First-principles data

compound; case; method; remark; ruthenium 3d5/2 core-electron binding energy shift (ΔCEBE) from the same level in the substrate [eV]; initial-state term of ΔEB(Ru 3d5/2) relative to the substrate line [eV]; final-state term of ΔEB(Ru 3d5/2) relative to the substrate peak [eV]
bare RuAl (110) substrate; "surface Ru atom (bonded to H, 6 Al and 4 Ru, and to Si of the adsorbate; 0.1 Å above the adsorbate-free surface's top heavy atom; one of 2 alike) beside reacted SiH4 (split into SiH2 (on Ru) and 2 × H (on Ru)), at a coverage of 1.00/nm²"; r²SCAN ΔSCF on r²SCAN+rVV10 geometries; "its lab check passed, but had no case like this; other products may be lower"; 0.27; 0.20; 0.07